hydroxylated (-111)-oriented monoclinic HfO2 surface with 2.3 × 10¹⁴ terminal and 2.3 × 10¹⁴ bridging OH per cm², band of the Mo-O stretch of O bonded to two Hf and Mo (mixed with the symmetric Hf-O stretch of O bonded to two Hf and Mo; one mode per cell) at the reacting site before the step O-MoF5* + H2O → O-MoF4(OH)* + HF (earlier: MoF6 binds at O-H and loses F as HF), 1.3 nm² surface cell by DFT-PBEsol (remark: other bonds also changed, which the equation doesn't show) -> average length of the stretching bonds 1.911 angstrom
Ge(100)-(2×1)-H phase with all dimers doubly occupied as H–Ge–Ge–H, band of the Ge-H stretch of GeH bonded to three Ge (one mode per cell) at the reacting site before the step Ge-H* + Hf(NEtMe)4 → Ge-NEtMe* + HfH(NEtMe)3, 1.3 nm² surface cell by DFT-PBEsol -> average length of the stretching bonds 1.549 angstrom
amorphous InGaZnO4 with a surface OH density of 6.9 nm⁻², band of the O-H stretch of weakly hydrogen-bonded OH bonded to Ga and In (one mode per cell) at the reacting site after the step O-SiH2(NEt2)* + H2O → O-SiH2(OH)* + HNEt2 (earlier: SiH2(NEt2)2 binds at O-H and loses NEt2 as HNEt2), 1.2 nm² surface cell by DFT-PBEsol (remark: one small patch, and a learned potential made the glass; the product may have lower forms) -> average length of the stretching bonds 0.980 angstrom
fully OH-covered Si-face 4H-SiC(0001) surface (one OH on each surface Si), band of the Si-O stretch of OH bonded to Si (the higher in wavenumber of 2 such; one mode per cell) at the reacting site before the step O-H* + Hf(NMe2)4 → O-Hf(NMe2)3* + HNMe2, 1.0 nm² surface cell by DFT-PBEsol (remark: an idealized termination) -> average length of the stretching bonds 1.665 angstrom
α-cristobalite SiO2(101) with 4.9 single silanols per nm², band of the O-H stretch of hydrogen-bonded OH2 bonded to Mg (one mode per cell) at the reacting site before the step Mg-O-H* + Hf(NMe2)4 → Mg-O-Hf(NMe2)3* + HNMe2 (earlier: MgCp2 binds at O-H and loses Cp as CpH, then H2O replaces the grafted group's Cp with OH, releasing CpH), 1.6 nm² cell by r²SCAN+rVV10 (remark: other bonds also changed, which the equation doesn't show) -> average length of the stretching bonds 0.991 angstrom, longitudinal interatomic force constant (Cartesian IFC) of the bond 36.8 eV/Å², HB length (H...O) 1.69 angstrom
Si(100)-(2×1)-H phase with all dimers doubly occupied as H–Si–Si–H, band of the antisymmetric Mo-Cl stretch of Cl bonded to Mo (mixed with the motion of the slab's own bonds; 2 modes per cell) at the reacting site after the step Si-H* + MoOCl4 → Si-MoOCl3* + HCl, 1.2 nm² surface cell by DFT-PBEsol (remark: the product may have lower forms) -> average length of the stretching bonds 2.291 angstrom
bare Ru(0001), band of the symmetric Si-C stretch of CH3 bonded to Ru and Si (one mode per cell) at the reacting site before the step Cl* + SiMe3* → SiMe3Cl (earlier: SiMe3Cl dissociates at its bond to Cl), 1.0 nm² cell by r²SCAN+rVV10 -> average length of the stretching bonds 1.923 angstrom, longitudinal interatomic force constant (Cartesian IFC) of the bond 9.4 eV/Å²
hydroxylated (0001) surface of hexagonal La2O3 with 10.0 OH groups per square nanometer, band of the O-H stretch of hydrogen-bonded OH bonded to three La (one mode per cell) at the reacting site after the step O-H* + O-HfCl3* → (O)2HfCl2* + HCl (earlier: HfCl4 binds at O-H and loses Cl as HCl), 1.2 nm² surface cell by r²SCAN+rVV10 (remark: one of several forms of this termination; the product may have lower forms) -> average length of the stretching bonds 0.976 angstrom, longitudinal interatomic force constant (Cartesian IFC) of the bond 43.2 eV/Å², HB length (H...O) 1.95 angstrom
β-Si3N4(0001) surface terminated with 6.0 NH2 and 6.0 NH per nm², band of the antisymmetric Si-N stretch of N bonded to Hf and two Si (one mode per cell) at the reacting site after the step N-HfCl2(NH2)* + NH3 → N-HfCl(NH2)2* + HCl (earlier: HfCl4 binds at N-H and loses Cl as HCl, then NH3 replaces the grafted group's Cl with NH2, releasing HCl), 1.5 nm² surface cell by DFT-PBEsol (remark: the product may have lower forms) -> average length of the stretching bonds 1.693 angstrom
hydroxylated α-Al2O3(0001), with 15.3 bridging OH per nm², band of the symmetric C-H stretch of CH3 bonded to C (one mode per cell) at the reacting site after the step O-H* + Si(nPr)Cl3 → O-Si(nPr)Cl2* + HCl, 1.4 nm² cell by DFT-PBEsol (remark: the product may have lower forms) -> average length of the stretching bonds 1.106 angstrom
uncovered (110) face of molybdenum, band of the symmetric N-C stretch of CH3 bonded to N (one mode per cell) at the reacting site before the step NMe2* → MeN=CH2* + H* (earlier: NMe2 is adsorbed alone), 1.1 nm² surface cell by rev-vdW-DF2 -> average length of the stretching bonds 1.474 angstrom
bare Cu(110), band of the symmetric Si-C stretch of CH3 bonded to Si (one mode per cell) at the reacting site after the step SiMe3(NMe2) → SiMe3* + NMe2*, 1.1 nm² cell by rev-vdW-DF2 (remark: the product may have lower forms) -> average length of the stretching bonds 1.898 angstrom
clean GaN(10-10), band of the antisymmetric C-H stretch of CH3 bonded to Si (the 2nd highest in wavenumber of 3 such; 2 modes per cell) at the reacting site after the step SiMe3(NMe2) → SiMe3* + NMe2*, 1.0 nm² surface cell by rev-vdW-DF2 (remark: the product may have lower forms) -> average length of the stretching bonds 1.103 angstrom
clean Cu2O(111), band of the Cu-O stretch of O bonded to three Cu and Hf (mixed with the symmetric Hf-O stretch of O bonded to three Cu and Hf; the higher in wavenumber of 2 such; one mode per cell) at the reacting site after the step HfCl4 → HfCl3* + Cl*, 1.2 nm² surface cell by rev-vdW-DF2 (remark: another termination may be more stable; the product may have lower forms) -> average length of the stretching bonds 1.917 angstrom
H-saturated Si0.5Ge0.5(100)-(2×1) with one H per dimerized surface atom, band of the Ge-H stretch of GeH bonded to Ge and two Si (one mode per cell) at the reacting site after the step Si-H* + Hf(NEtMe)4 → Si-Hf(NEtMe)3* + HNEtMe, 1.2 nm² surface cell by DFT-PBEsol (remark: one random arrangement of the alloy; the product may have lower forms) -> average length of the stretching bonds 1.553 angstrom
clean GaAs(110), band of the symmetric Mo-O stretch of O bonded to Ga and Mo (one mode per cell) at the reacting site after the step MoO2Cl2 → MoO2Cl* + Cl*, 1.4 nm² surface cell by rev-vdW-DF2 (remark: the product may have lower forms) -> average length of the stretching bonds 1.742 angstrom